Simulation summary

## NiCuS4 [C2/c], sheet, 2 layers
r²SCAN results
work function: 5.2 eV

## (10-10) Ti3Cu4Ge2 surface [P-62m], 15.9 Å film
HSE06 results
calculated VBM–CBM gap: 0.0 eV

## BaBS3 [P1]
r²SCAN results
lattice parameter along the a axis: 4.429 Å
b-axis lattice constant: 6.693 Å
c: 9.446 Å

## LiFePb2O6 [R3], neutral point defect Vac_O (next to 1 Fe), 40-atom cell, from the pure elements
r²SCAN results
formation energy: 1.1 eV

## B2 iron monoaluminide, point defect Cr_Al, 1 in 16
GGA-PBEsol results
mean density of states in a window of roughly ±0.4 eV centred on EF: 1.091 states/eV per atom
spin polarisation of the electronic states near the Fermi level: -51.23 %
largest local spin magnetic moment μ_spin: 0.624 μB

## CaMnFeGe2 [I-4m2], neutral point defect H_i, 25-atom cell, from the pure elements
SevenNet-l3i5 (machine-learned potential) results
formation energy: -0.1 eV

## ordered ZnS0.2Se0.4Te0.4 [I-4m2]
Stillinger-Weber (force field) results
Hill-averaged shear modulus GH: 32.41 GPa
VRH Young's modulus: 85.75 GPa
elastic modulus C11: 142.7 GPa
elastic modulus C12: 51.64 GPa
elastic modulus C13: 61.00 GPa
elastic modulus C33: 100.6 GPa

## Sc2AuAl3 [R-3m], point defect Pd_Au, 1 in 8
HSE06 results
mean density of states in a window of roughly ±0.4 eV centred on EF: 0.547 states/eV per atom

## (100) Ga2BAs2Sb surface [Imm2], 5.8 Å film
r2SCAN+D3(BJ)+SOC results
remark: doubtful: it includes the strain energy of another functional's geometry
surface energy: 0.9 J m⁻²

## LaZr7Si4 [Imma], far pair
mBEEF results
remark: doubtful: it includes the strain energy of another functional's geometry
E_int of the pair (< 0 for attraction): -0.118 eV

## Ga2Al3BAs6 [Cm]
HSE06 results
calculated maximum bandgap in the neighbourhood of the Fermi energy: 1.330 eV
calculated gap between the highest occupied and lowest unoccupied levels: 1.330 eV

## Y5Rh2Au [Fmmm], point defect Cd_Au, 1 in 4
HSE06 results
mean density of states in a window of roughly ±0.4 eV centred on EF: 0.680 states/eV per atom